We ran MACE-MPA-0 (machine-learned potential) on Hf3InO (Cmcm) (+3% biaxial strain in the (001) plane) and found that its elastic strain energy is 19.64 meV per atom and its mean biaxial stress (tension positive) is 5.754 GPa.
When Co2Pt2Cu3 (C2/m) (+0.75% biaxial strain in the (001) plane) is calculated with MACE-MPA-0 (machine-learned potential), the elastic strain energy is 1.287 meV per atom and the mean biaxial stress (tension positive) is 2.102 GPa.
When BiS2 (bismuth disulfide) (No. 12) (-0.8% uniaxial strain along [001]) is calculated with r2SCAN+D3(BJ), the elastic strain energy is 0.262 meV per atom and the applied uniaxial stress (σ > 0 for tension) is -0.367 GPa.
We ran r2SCAN on Zn2HgTe3 (No. 1) (+2.4% uniaxial strain along [001]) and found that its elastic strain energy is 2.824 meV per atom and its applied uniaxial stress (σ > 0 for tension) is 1.343 GPa.
When Y4SnSbS2 (No. 10) (-2.4% biaxial strain in the (010) plane) is calculated with MACE-MPA-0 (machine-learned potential), the elastic strain energy is 10.90 meV per atom and the mean biaxial stress (tension positive) is -2.950 GPa.
When ScTaO4 (scandium orthotantalate) (No. 65) (+2% uniaxial strain along [010], other dimensions held) is calculated with rSCAN, the elastic strain energy is 4.092 meV per atom and the applied uniaxial stress (σ > 0 for tension) is 5.910 GPa.
We ran r2SCAN+rVV10 on ZrTiSSe3 (No. 6) (+1.5% uniaxial strain along [001], other dimensions held) and found that its elastic strain energy is 1.800 meV per atom and its applied uniaxial stress (σ > 0 for tension) is 1.828 GPa.
We ran PET-MAD-S 1.6+D3(BJ) (machine-learned potential) on ScSiSe3 (R-3) (+4.5% biaxial strain in the (0001) plane) and found that its elastic strain energy is 35.70 meV per atom and its mean biaxial stress (tension positive) is 5.048 GPa.
When Fe3Si (Fm-3m) (-4.5% uniaxial strain along [111], other dimensions held) is calculated with PBEsol (remark: doubtful), the elastic strain energy is 34.83 meV per atom.
When SrMgO4 (No. 5) (+1.5% biaxial strain in the (100) plane, other dimensions held) is calculated with MACE-MPA-0 (machine-learned potential), the elastic strain energy is 3.715 meV per atom and the mean biaxial stress (tension positive) is 3.021 GPa.
We ran PET-MAD-S 1.6+D3(BJ) (machine-learned potential) on ZrTe5 (zirconium pentatelluride) (No. 63) (+1.5% uniaxial strain along [001], other dimensions held) and found that its elastic strain energy is 1.370 meV per atom and its applied uniaxial stress (σ > 0 for tension) is 0.850 GPa.
When MnHgF2 (No. 12) (+3% biaxial strain in the (001) plane) is calculated with PBEsol (remark: doubtful), the elastic strain energy is 8.981 meV per atom.
We ran PBEsol on Ga2SnTe (No. 122) (+1.5% uniaxial strain along [100]) and found that its elastic strain energy is 0.827 meV per atom and its applied uniaxial stress (σ > 0 for tension) is 0.648 GPa.
When Mg2Zn3S2Se3 (Imm2) (+2% biaxial strain in the (010) plane) is calculated with PET-OMat-S (machine-learned potential), the elastic strain energy is 5.973 meV per atom and the mean biaxial stress (tension positive) is 2.012 GPa.
When HfPd4Al3 (No. 166) (-1% biaxial strain in the (0001) plane) is calculated with PET-OMAD-S (machine-learned potential), the elastic strain energy is 1.729 meV per atom and the mean biaxial stress (tension positive) is -1.830 GPa.
When Co2NiAl5 (No. 107) (+2.4% uniaxial strain along [100], other dimensions held) is calculated with EAM (force field), the elastic strain energy is 5.398 meV per atom and the applied uniaxial stress (σ > 0 for tension) is 5.687 GPa.
We ran PET-OMat-S (machine-learned potential) on γ′-TiCo3 (+0.75% uniaxial strain along [111]) and found that its elastic strain energy is 0.628 meV per atom and its applied uniaxial stress (σ > 0 for tension) is 2.343 GPa.
We ran EAM (force field) on MgTiFe4 (No. 216) (-0.5% uniaxial strain along [111]) and found that its elastic strain energy is 0.230 meV per atom and its applied uniaxial stress (σ > 0 for tension) is -1.051 GPa.
We ran MACE-MPA-0 (machine-learned potential) on Ba2HfTaO6 (No. 123) (+2% biaxial strain in the (110) plane, other dimensions held) and found that its elastic strain energy is 12.49 meV per atom and its mean biaxial stress (tension positive) is 6.535 GPa.
When TiCu2Ga5 (No. 139) (+1% biaxial strain in the (001) plane) is calculated with PET-OMAD-S (machine-learned potential), the elastic strain energy is 0.971 meV per atom and the mean biaxial stress (tension positive) is 1.080 GPa.
When BaLa2O2 (No. 139) (+3% biaxial strain in the (110) plane, other dimensions held) is calculated with r2SCAN, the elastic strain energy is 11.84 meV per atom and the mean biaxial stress (tension positive) is 1.817 GPa.
When RuPt2AgCu4 (No. 166) (+1.5% biaxial strain in the (11-20) plane, other dimensions held) is calculated with PBEsol (remark: doubtful), the elastic strain energy is 7.313 meV per atom.
When SrMgAg2In2 (No. 164) (+1% biaxial strain in the (0001) plane) is calculated with r2SCAN+SOC (remark: doubtful), the elastic strain energy is 2.122 meV per atom.
When BeTe (F-43m) (+6.75% shear strain between [110] and [001]) is calculated with MACE-MPA-0 (machine-learned potential), the elastic strain energy is 16.88 meV per atom and the shear stress is 3.439 GPa.